First-principles data

| Formula | System | Method | Remark | Mean cation–O bond length for 2-coordinate O on the higher-vacuum-level side [angstrom] | Average Bader charge of O bonded to 2 cations at the surface with the higher vacuum level [e] | Mean cation–O bond length for 3-coordinate O on the higher-vacuum-level side [angstrom] | Average Bader charge of O bonded to 3 cations at the surface with the higher vacuum level [e] | Mean cation–O bond length for 4-coordinate O on the higher-vacuum-level side [angstrom] | Average Bader charge of O bonded to 4 cations at the surface with the higher vacuum level [e] |
|---|---|---|---|---|---|---|---|---|---|
| free-standing Hf0.5Zr0.5O2 slab (parent phase: antipolar orthorhombic Pbca, orientation: (211), cation layers: 5) | indexed on a 10.0 × 5.2 × 5.1 Å cell, Hf and Zr in alternate planes, at +1.5% biaxial strain, bare | r2SCAN+rVV10 | not checked against measurements; it may have no barrier to the lower form; only metastable | 2.00 | -1.25 | 2.18 | -1.34 | 2.20 | -1.34 |